Simulation summary

formula; space group; system; functional; remark; result
hydrolysis of the Ge–S bond in the GeS2 cluster model GeH2(OH)-SGeH3 by H2O in aqueous solution; -; associative reaction in pure water with 3 more waters included explicitly; r2SCAN-D4/SMD//B3LYP-D4; "this method missed its lab check; the change with temperature is unreliable; rough, as its top isn't a saddle"; "log10 of the Eyring rate per bond in s⁻¹ (80 °C, in pure water) 0.0; log10 of the Eyring rate per bond in s⁻¹ (160 °C, in pure water) 0.7"
α-AlF3(11-20); -; top Al atom (originally bonded to 5 F) carrying 2 C2H5 (the surface has 2 F fewer), 1.39 nm² cell; r2SCAN+rVV10; a state may be metastable; "Bader charge of the Al atom 2.46 e; total Bader charge of the ligands -1.46 e; outward displacement of the Al atom 0.62 Å; length of the Al atom's shortest bond to the surface 1.82 Å; number of the Al atom's remaining bonds to the surface 2"
monoclinic HfO2; P2_1/c; vacancy–H defect pair (V_Hf–H_i), total magnetization (μB): 1 for q = -2, 0 for q = -3; HISS + one-dimensional multiphonon theory with HSE06 coupling; "one charge is never the lowest (negative U); the host also self-traps holes; from an extrapolated curve; near or past the s-wave limit, so it only shows fast capture; depends on where the coupling is taken; such values missed their lab check badly, and real capture can be far faster"; direct multiphonon capture cross-section at 300 K (hole capture at charge -3) 9.7e-14 cm²
zinc-blende SiGe; -; S dopant on a Si site (S_Si), an ordered alloy, charge +1, spin 1/2, about Td symmetry, nucleus: Ge with 4 Si at 2.40 Å, 6.69 Å from the atom with the most spin, mean of 12 alike; HSE06; the isotropic part lacks core polarization; "principal ⁷³Ge hyperfine value (smallest in size) -2.82 MHz; principal ⁷³Ge hyperfine value (middle in size) -2.83 MHz; principal ⁷³Ge hyperfine value (largest in size) -2.85 MHz"
IrO(MeCp) adsorbed on Ir(100); -; -; rev-vdW-DF2; an adsorbate's ring lies on the surface, and has nearly left its metal; "shortest bond from adsorbate Ir to surface Ir 2.51 Å; shortest bond from adsorbate C to surface Ir 2.12 Å; longest C-C bond length within the adsorbate 1.52 Å; Ir-C bond length within the adsorbate 2.10 Å; Ir-O bond length within the adsorbate 1.74 Å"
aqueous Zr(OH)3-OZr(OH)3 + OH⁻ reaction (Zr–O cleavage, ZrO2 cluster model); -; no extra explicit waters, [etchant] = 1 mol/L, by hydrolysis; LC-ωPBE-D3(BJ)/SMD//B3LYP-D4; "this method missed its lab check; the change with temperature is unreliable; the metal has fewer neighbors than in many solids, so may react far more easily than its film; the metal may hold too few waters; with so few waters the barrier may be far off; ωB97M-V's barriers on metals are below measured ones; forms with a further bridge, which can be much lower, were left out"; log10 of the Eyring rate per bond in s⁻¹ (80 °C, 1 mol/L of etchant) 0.4
cubic diamond (C); -; substitutional Li (Li_C), charge +1, spin 1, about C3v symmetry, nucleus: C with 3 C at 1.51 Å and 1 Li at 2.24 Å, 2.78 Å from the atom with the most spin; PBEsol on HSE06 geometries; may be spin-contaminated; "isotropic ¹³C hyperfine coupling a -8.16 MHz; axial ¹³C hyperfine coupling b (A∥ = a + 2b) -5.33 MHz; net spin on the atom (in its Voronoi cell) -0.092 electrons"
reaction H2O2* → 2 OH* on Rh(111) precovered with 1.9 (MeCp) per nm²; -; in-plane cell area 1.57 nm²; RPBE//rev-vdW-DF2; the top lies below the separated reactants or products; "activation barrier from the adsorbed reactant -0.01 eV; reverse activation barrier from the separately adsorbed products 2.46 eV"
reaction Al(CH3)2Cl* + NiCl2* → Al(CH3)2Cl2* + NiCl* on the Al-terminated Ni2Al3(10-11) surface; -; -; harmonic transition-state theory on RPBE//rev-vdW-DF2; a lower path, on which other bonds change too, may exist; "log10 of the forward rate constant in s⁻¹ (200 °C, per site at unit coverages) 1.6; log10 of the forward rate constant in s⁻¹ (300 °C, per site at unit coverages) 3.6; log10 of the forward rate constant in s⁻¹ (400 °C, per site at unit coverages) 5.0; log10 of the backward rate constant in s⁻¹ (300 °C, per site at unit coverages) 2.6"
α-cristobalite SiO2(101) slab bearing 4.9 single silanols (≡Si-OH) per square nanometer of surface; -; band of the O-C stretch of CH3 bonded to O (one mode per cell) at the reacting site after the step O-H* + Hf(MeCp)2Me(OMe) → O-Hf(MeCp)Me(OMe)* + MeCpH, in-plane cell area of 1.6 nm²; PBEsol; the product may have lower forms; mean length of the stretching bonds 1.412 Å
an extra Br atom in amorphous Ti35Si22N43; -; mean over cells; r2SCAN; "not checked against measurements; a saddle's energy may be too low, if the glass itself settled; leaves out a cell with no converged saddle; a learned potential made the glass"; zero-point correction to the activation energy of permeation (from Br2 gas) 0.02 eV
V_O near the interfaces of a ZrO2/SiO2 bilayer on Si(001); -; located 0.1 Å into the amorphous ZrO2 film from interface 3, the second SiO2/ZrO2 interface, bonded to 1 Si atoms and 2 Zr atoms; HSE06; "one site in one model; a metastable level; a lower structure may be missing; this method missed its lab check"; mass-weighted displacement ΔQ between the charge states (+2/+1) 3.6 amu^½ Å
the reaction SiH4* → SiH3* + H* on Si-terminated CoSi2(111) precovered with 6.3 CH2CHCH2 per nm²; -; 1.12 nm² cell; harmonic transition-state theory on optB88-vdW//rev-vdW-DF2; "the same calculation in rev-vdW-DF2 missed its lab check on clean surfaces' barriers; the surface itself rearranges; the layer rearranges into a higher form than its reference, and a lower one may exist; the barrier may be too high, as the path starts above the reactants' lowest state; the search may have missed a lower arrangement of the layer; the barrier may be too low, as DFT didn't follow the whole path"; log10 of the backward rate constant in s⁻¹ (300 °C, per site at unit coverages) -2.1
Ti3SiC2; P6_3/mmc; V_Si–O complex, O coordinated by 3 Ti; r2SCAN; "not checked against measurements; the lowest interstitial has a host atom off its site, which may take a high barrier to reach"; "binding energy of interstitial O to the vacancy (positive if they attract, without zero-point energy) 1.30 eV; binding energy of interstitial O to the vacancy (positive if they attract, with zero-point energy) 1.30 eV"
h-BN; P6_3/mmc; Be–Si defect pair (Be_B–Si_B), at the measured lattice, charge -1, spin 1/2, about C1 symmetry, nucleus: N with 3 B at 1.44 to 1.45 Å, 3.78 Å from the atom with the most spin; HSE06; this charge is never the stable one; "principal ¹⁴N hyperfine value (smallest in size) 1.97 MHz; principal ¹⁴N hyperfine value (middle in size) 2.03 MHz; principal ¹⁴N hyperfine value (largest in size) 3.23 MHz; core-polarization part of the isotropic ¹⁴N hyperfine coupling -0.24 MHz"
non-crystalline In–Ga–Zn oxide with [In]:[Ga]:[Zn] = 3:2:1; -; O atom (bonded to 4 In at 2.20 to 2.23 Å), defect-free, melt-quenched sample 8; r2SCAN; "such values missed their lab check; a learned potential made the glass"; "quadrupole coupling C_Q of ¹⁷O -1.95 MHz; field-gradient asymmetry η 0.54"
Al3Ru2; I4/mmm; V_Ru–S complex, S coordinated by 4 Ru and 5 Al, one Al displaced from its lattice site onto the Ru sublattice; r2SCAN+rVV10 on rescaled r2SCAN geometries; not checked against measurements; "binding energy of interstitial S to the vacancy (positive if they attract, without zero-point energy) 3.42 eV; binding energy of interstitial S to the vacancy (positive if they attract, with zero-point energy from r2SCAN) 3.43 eV"
ZrO2 in the polar orthorhombic phase (space group Pca2_1, No. 29) with uncompensated V_O on 1.56% of O sites; -; (111) film at 0% biaxial strain, Zr32O63 cell, lowest unconstrained path found for polarization reversal in 32 formula units; r2SCAN+rVV10; "not checked against measurements; a path that begins at a vacancy wasn't tried"; switching barrier 40.1 meV per formula unit
aqueous Si(OH)F2-OSiH3 + OH⁻ reaction (Si–O cleavage, SiO2 cluster model); -; A-type (associative) path, +1 explicit H2O, 1 M etchant; PBE0-D3(BJ)/SMD//B3LYP-D4; "this method missed its lab check; the change with temperature is unreliable; with so few waters the barrier may be far off"; log10 of the Eyring rate per bond in s⁻¹ (80 °C, 1 mol/L of etchant) 3.8
dissociation of adsorbed Hf(NH)Br3 into adsorbed HfNBr3 and H on the Hf/N-terminated HfN(100) surface; -; -; rev-vdW-DF2; this method puts whole depositions too far uphill; reaction energy (each species adsorbed separately) 0.39 eV
AlGa3P4; P-43m; Pb dopant on an Al site (Pb_Al), chemically ordered alloy; DD-RSH-CAM; this method missed its lab check on levels; "zero phonon line (hole capture at charge 0) 1.90 eV; relaxation energy (hole capture at charge 0) 0.22 eV; mean phonon energy (hole capture at charge 0) 37 meV; lower bound on the Huang Rhys factor (hole capture at charge 0) 5.8; classical barrier to nonradiative capture (hole capture at charge 0) 3.26 eV; emission peak if radiative (hole capture at charge 0) 1.68 eV"
one adsorbed bismuth atom at a step with a triangular microfacet (B type) on the (111) surface of copper; -; -; PBEsol; -; energy at the step's foot relative to the terrace -0.687 eV
gas-phase reaction of CoCl2 with CH4 giving the oxidative-addition product CoH(CH3)Cl2; -; -; ωB97M-V//ωB97X-D3(BJ); this method missed its lab check on activation energies; activation enthalpy at 298 K (from separated reactants, doublet path) 241.4 kJ/mol
interstitial O in amorphous InGaZnO4 (cooling rate of 270 × 10¹² K/s); -; at a site where it rests at charge 0 as a peroxide ion, with O bonded to Zn at 2.01 Å, Zn at 2.05 Å, In at 2.34 Å, and O bonded to Zn at 2.06 Å, Ga at 2.14 Å; HSE06; "a learned potential made the glass; not checked against measurements, and a related check on crystals missed; the RPA puts such levels lower in energy; one site in one model; includes a lasting rearrangement of the glass"; transition level below conduction band (0/-2) 1.01 eV